DFT results

amorphous InGaZnO4 of low density (5.53 g/cm³), Zn atom (neighbours O at 1.94, 2.04 and 2.06 Å; nearest metal Ga at 2.76 Å; 1.94 Å from the defect) at an O vacancy (charge +1; the missing O was bonded to 1 Ga and 2 Zn; nearest metals Ga at 1.6 Å, Zn at 1.9 Å, Ga at 3.0 Å, Zn at 3.2 Å and Ga at 3.7 Å) by HSE06 on r2SCAN geometries (remark: not checked against measurements; a learned potential made the glass; the isotropic part lacks core polarization; this form is never the stable one in HSE06) => isotropic HFCC of ⁶⁷Zn 329 MHz, smallest-magnitude principal value of the ⁶⁷Zn hyperfine tensor 318 MHz, ⁶⁷Zn HFC tensor principal value of intermediate magnitude 320 MHz, ⁶⁷Zn hyperfine principal value (largest in magnitude) 350 MHz
amorphous Ga-Zn-O with Ga:Zn = 1:1, Zn atom (neighbours O at 1.89, 1.93 and 1.97 Å; nearest metal Ga at 2.77 Å; 3.61 Å from the defect) at an O vacancy holding one H (charge 0; as H on metal; the missing O was bonded to 1 Ga and 3 Zn; nearest metals Zn at 2.0 Å, Zn at 2.0 Å, Ga at 2.0 Å, Zn at 2.1 Å and Zn at 3.6 Å) by DFT-r2SCAN (remark: not checked against measurements; a learned potential made the glass; the isotropic part lacks core polarization; this form is never the stable one in HSE06) => isotropic HFCC of ⁶⁷Zn 158 MHz, smallest-magnitude principal value of the ⁶⁷Zn hyperfine tensor 147 MHz, ⁶⁷Zn HFC tensor principal value of intermediate magnitude 148 MHz, ⁶⁷Zn hyperfine principal value (largest in magnitude) 178 MHz
amorphous Ga-Zn-O with Ga:Zn = 1:5, Zn atom (neighbours O at 1.89, 1.98, 1.99 and 2.04 Å; nearest metal Zn at 2.90 Å; 3.47 Å from the defect) at interstitial H (charge 0; as H on metal; nearest metals Zn at 1.7 Å, Zn at 1.8 Å, Zn at 3.1 Å, Zn at 3.3 Å and Ga at 3.3 Å) by DFT-r2SCAN (remark: a learned potential made the glass; the structure isn't a minimum in HSE06; the isotropic part lacks core polarization; this form is never the stable one in HSE06) => isotropic HFCC of ⁶⁷Zn -8.9 MHz, smallest-magnitude principal value of the ⁶⁷Zn hyperfine tensor -6.8 MHz, ⁶⁷Zn HFC tensor principal value of intermediate magnitude -9.2 MHz, ⁶⁷Zn hyperfine principal value (largest in magnitude) -10.8 MHz
amorphous Ga-Zn-O with Ga:Zn = 1:2, Zn atom (neighbours O at 1.93, 1.97, 2.07 and 2.07 Å; nearest metal Ga at 2.87 Å; 1.84 Å from the defect) at an O vacancy (charge +1; the missing O was bonded to 2 Ga and 1 Zn; nearest metals Zn at 1.8 Å, Ga at 1.9 Å, Ga at 2.3 Å, Zn at 2.8 Å and Ga at 3.4 Å) by LAK on r2SCAN geometries (remark: not checked against measurements; a learned potential made the glass; it may ionize in a larger cell; the isotropic part lacks core polarization; this form is never the stable one in HSE06) => isotropic HFCC of ⁶⁷Zn 29.9 MHz, smallest-magnitude principal value of the ⁶⁷Zn hyperfine tensor 26.7 MHz, ⁶⁷Zn HFC tensor principal value of intermediate magnitude 29.1 MHz, ⁶⁷Zn hyperfine principal value (largest in magnitude) 34.0 MHz
amorphous In-Zn-O with In:Zn = 1:3, Zn atom (neighbours O at 1.96, 1.99 and 2.05 Å; H at 1.65 Å; nearest metal Zn at 3.02 Å; 1.65 Å from the defect) at an O vacancy holding one H (charge 0; as H on metal; the missing O was bonded to 2 In and 2 Zn; nearest metals Zn at 2.0 Å, In at 2.1 Å, In at 2.4 Å, Zn at 3.0 Å and Zn at 3.1 Å) by DFT-r2SCAN (remark: not checked against measurements; a learned potential made the glass; the isotropic part lacks core polarization; this form is never the stable one in HSE06) => isotropic HFCC of ⁶⁷Zn 52.0 MHz, smallest-magnitude principal value of the ⁶⁷Zn hyperfine tensor 47.8 MHz, ⁶⁷Zn HFC tensor principal value of intermediate magnitude 49.2 MHz, ⁶⁷Zn hyperfine principal value (largest in magnitude) 59.0 MHz
amorphous indium gallium zinc oxide with an atomic ratio of In:Ga:Zn = 1:2:1, Zn atom (neighbours O at 1.99, 2.02, 2.07, 2.10 and 2.21 Å; nearest metal Ga at 2.88 Å; 4.77 Å from the defect) at an O vacancy (charge +1; the missing O was bonded to 1 In, 1 Ga and 1 Zn; nearest metals Ga at 1.9 Å, Zn at 2.0 Å, In at 2.9 Å, Ga at 3.1 Å and Ga at 3.2 Å) by HSE06 on r2SCAN geometries (remark: not checked against measurements; a learned potential made the glass; the isotropic part lacks core polarization; this form is never the stable one in HSE06) => isotropic HFCC of ⁶⁷Zn 5.7 MHz, smallest-magnitude principal value of the ⁶⁷Zn hyperfine tensor 5.1 MHz, ⁶⁷Zn HFC tensor principal value of intermediate magnitude 5.2 MHz, ⁶⁷Zn hyperfine principal value (largest in magnitude) 6.7 MHz
amorphous indium gallium zinc oxide with an atomic ratio of In:Ga:Zn = 1:3:2, Zn atom (neighbours O at 2.00, 2.06, 2.13 and 2.17 Å; H at 1.85 Å; nearest metal Ga at 3.01 Å; 1.85 Å from the defect) at interstitial H (charge 0; as H on metal; nearest metals Zn at 1.9 Å, Zn at 2.5 Å, Ga at 2.5 Å, Zn at 2.7 Å and Ga at 3.0 Å) by LAK on r2SCAN geometries (remark: a learned potential made the glass; the structure isn't a minimum in HSE06; the isotropic part lacks core polarization; this form is never the stable one in HSE06) => isotropic HFCC of ⁶⁷Zn -21.4 MHz, smallest-magnitude principal value of the ⁶⁷Zn hyperfine tensor -4.5 MHz, ⁶⁷Zn HFC tensor principal value of intermediate magnitude -26.8 MHz, ⁶⁷Zn hyperfine principal value (largest in magnitude) -32.9 MHz
amorphous indium gallium zinc oxide with an atomic ratio of In:Ga:Zn = 1:1:4, Zn atom (neighbours O at 1.84, 1.98 and 2.02 Å; nearest metal Ga at 2.76 Å; 1.71 Å from the defect) at an O vacancy (charge +1; the missing O was bonded to 1 Ga and 3 Zn; nearest metals Ga at 1.7 Å, Zn at 1.7 Å, Zn at 2.2 Å, Zn at 2.6 Å and Zn at 2.9 Å) by LAK on r2SCAN geometries (remark: not checked against measurements; a learned potential made the glass; the isotropic part lacks core polarization; this form is never the stable one in HSE06) => isotropic HFCC of ⁶⁷Zn -3.8 MHz, smallest-magnitude principal value of the ⁶⁷Zn hyperfine tensor -8.2 MHz, ⁶⁷Zn HFC tensor principal value of intermediate magnitude 12.4 MHz, ⁶⁷Zn hyperfine principal value (largest in magnitude) -15.7 MHz